Calculated properties

* ordered AlP0.75As0.25 (space group Amm2, no. 38), ε_biax = -3.6% in the (001) plane, all other strains zero: LDA calculated band gap 0.86 eV
* ZnCd3Se2Te2 (space group P3m1, no. 156): SevenNet-0 (machine-learned potential) volume 31.4 Å³/atom
* Sr2TiSnO6 (space group I4/m), -1.2% biaxial strain in the (001) plane: PBE volume 12.7 Å³/atom
* ZnSe: PBE bulk modulus B_0 61 GPa [experiment: bulk modulus = 59.5 GPa (cubic, single crystal, 298 K, from single-crystal elastic constants at constant E)]
* Mo5Ag (space group P2/m, no. 10): PBE N(E) within ~0.2 eV of E_F 0.649 states/eV per atom
* MnFe2Pd4Ni5 (space group P4mm), -3.6% biaxial strain in the (110) plane, other dimensions held: PBEsol N(E) within ~0.4 eV of E_F 0.845 states/eV per atom, spin polarization near the Fermi level -34.66 %, largest local magnetic moment (spin contribution) 3.365 μ_B, direction-averaged in-plane stress σ_ip (positive for tension) -21.25 GPa
* Ni2GeSi (space group Pmm2): WC volume 12.2 Å³/atom
* CuAu-ordered In0.5Ga0.5P (space group P-4m2, no. 115): r2SCANh calculated band gap 1.96 eV [experiment: In0.5Ga0.5P (phase not stated): band gap = 1.8 eV]
* TiSi2-type TiGe2, +1.5% uniaxial deformation along [010], cell otherwise fixed: PBEsol average distance from each atom to its closest neighbor 2.612 Å, distance from germanium to the closest atom in its first coordination shell 2.612 Å, distance from germanium to the furthest atom in its first coordination sphere 2.915 Å
* CaMgO2 (space group R-3m, no. 166): PBE volume 11.8 Å³/atom
* CSi7 (space group Pm, no. 6), -3% [100] uniaxial strain: Tersoff (force field) volume 16.7 Å³/atom
* PdPtNi2Si4 (space group Pm, no. 6): SevenNet-l3i5 (machine-learned potential) volume 13.7 Å³/atom
* Mg2Mn2SeTe3 (space group P3m1): WC (remark: not the ground state) magnetic moment 1.24 μB/atom
* SbBAs2 (space group P-3m1, no. 164): SCAN (remark: doubtful: it includes the strain energy of another functional's geometry) formation energy 0.28 eV atom⁻¹
* RuPdSi4 (space group P4/mmm, no. 123): PET-OMat-S (machine-learned potential) formation energy -0.29 eV atom⁻¹
* TiTa5Al2C4 (space group P3m1, no. 156): PBE (remark: doubtful: it includes the strain energy of another functional's geometry) formation energy -0.64 eV atom⁻¹
* BP, two-dimensional (2D) nanosheet: GFN1-xTB (tight binding) calculated minimum direct energy gap 0.848 eV
* In2Ga2P3Sb (space group Amm2, no. 38): PBEsol lowest Γ-point phonon frequency excluding acoustic modes (imaginary reported as negative) 20.51 1/cm
* Pt2Ni3Ge2Si3 (space group P3m1, no. 156): PET-OMat-S (machine-learned potential) bulk modulus B_0 113 GPa
* B4PN3 (space group P-43m, no. 215): PET-OMat-S (machine-learned potential) (remark: without LO-TO splitting) maximum zone-center phonon frequency (no LO-TO splitting) 1127 1/cm
* Mg2ZnO3 (space group P-6m2, no. 187), +2.4% [1-100] uniaxial strain: HSE06@PBE calculated minimum direct energy gap 4.027 eV
* RuRh2CoAl4 (space group P4mm), -2.25% biaxial strain in the (001) plane: PBE N(E) within ~0.2 eV of E_F 0.292 states/eV per atom, E_strained − E_unstrained 14.91 meV atom⁻¹, direction-averaged in-plane stress σ_ip (positive for tension) -8.530 GPa
* NbTi3O8 (space group C222, no. 21), applied [100]–[010] shear of +1.5%: PBE largest local magnetic moment (spin contribution) 0.161 μ_B, E_strained − E_unstrained 0.354 meV atom⁻¹, stress in shear 0.618 GPa
* InSe, two-dimensional (2D) nanosheet: PBEsol (remark: doubtful) hole conductivity effective mass (directional harmonic mean) 3.642 m0